DFT results

additional Ar atom in a-TiSi, model-averaged, top saddle of the lowest-energy percolating diffusion path | r²SCAN (remark: a learned potential made the glass) | distance from Ar to the nearest host atom: 2.31 Å | coordination number of Ar: 4